Calculated properties

## amorphous oxide with a metal composition of In:Ga:Zn = 1:3:2, Ga atom (bonded to 4 O; 2.30 Å from the defect) at an O vacancy with one H 3.9 Å away (charge -1; as H on metal; the missing O was bonded to 2 Ga and 1 Zn; the metals nearest to the vacant site are Zn at 1.2 Å, Ga at 1.8 Å, Ga at 2.2 Å, Zn at 3.1 Å and Zn at 3.6 Å)
LAK on r2SCAN geometries results
remark: such values missed their lab check; a learned potential made the glass; metals trap two of the electrons, and in HSE06 such forms are almost never as stable as charge +1; includes a lasting rearrangement of the glass
C_Q(⁷¹Ga): 14.1 MHz

## bare Mo(110) surface, band of the bend of CH bonded to two C and two Mo (the 7th highest in wavenumber of 7 such; 3 modes per cell) at the reacting site before the step C5H5* + H* → CpH (earlier: CpH dissociates at a bond to H), 1.1 nm² cell
r2SCAN+rVV10 results
remark: such values missed their lab check in r2SCAN+rVV10
harmonic vibrational frequency of the band's lowest mode: 754 1/cm
maximum harmonic wavenumber among the band's modes: 790 1/cm

## adsorbed SiH3CH3 on a CoSi(100) surface terminated by cobalt and silicon and already carrying 2.6 acetylacetonate ligands per square nanometer, 1.56 nm² cell, acac: acetylacetonate
rev-vdW-DF2 results
C–H bond length in the adsorbate: 1.10 angstrom
C–Si bond length in the adsorbate: 1.87 angstrom
maximum Si-H bond length within the adsorbate: 1.50 angstrom

## near-interface interstitial H atom in the Al2SiO5-on-GaN(0001) stack, 2.4 Å into the GaN from interface 2, the N face, (000-1), of GaN against Al2SiO5, bonded to 1 Ga + 1 N at charge +1, bonded to 2 Ga at charge -1
TASK results
remark: one site in one model; the same calculation in HSE06 missed its lab check
+1/-1 trap level above the GaN valence band edge: 2.74 eV

## a shorted capacitor of wurtzite Al0.67Sc0.33N (0001) between Ti-ended TiN(111) electrodes, 8 cation planes thick, ordered alloy with zigzag chains of the rarer cation, rock-salt TiN strained to fit the film, single domain, with Y in place of all the outermost cations at its top interface
PBEsol on r2SCAN+rVV10 geometries results
remark: not checked against measurements; the electrode is strained by up to 5.6%; an interface reacted
energy of the up-polarized state relative to the down-polarized state: 0.44 J/m²

## amorphous In-Ga-O with In:Ga = 2:1, In atom (neighbours O at 2.20, 2.22, 2.29, 2.31 and 2.38 Å; H at 1.90 Å; nearest metal Ga at 3.31 Å; 1.9 Å from the defect) at an O vacancy holding one H (charge +1; as H on metal; the missing O was bonded to 4 In; nearest metals In at 2.2 Å, In at 2.2 Å, In at 2.4 Å, In at 2.6 Å and In at 3.6 Å)
r2SCAN ΔSCF results
remark: not checked against measurements; a learned potential made the glass; without the cell's charged background, about 0.2 eV higher per unit of positive charge
In 3d core-level binding energy shift relative to the In average in the defect-free film: 0.52 eV

## HCO* → CH* + O* on δ-Ni2Si(100) (b < a < c), Ni-terminated, 15.3 Si nm⁻² precoverage, 1.05 nm² cell
rev-vdW-DF2 results
remark: this method missed its lab check on clean surfaces' barriers
forward activation barrier from the adsorbed reactant: 0.63 eV
E_a of the reverse step, with the products adsorbed apart as the reference: 2.48 eV
transition-state destabilization relative to the clean surface, both energies referenced to the gas (positive = less stable): -0.90 eV

## loss of one H atom from adsorbed CH2CH to the Al/Ru-terminated RuAl(110) surface, leaving C2H2* and H*
rev-vdW-DF2 results
remark: not checked against measurements
ΔE_rxn (species adsorbed separately): -0.78 eV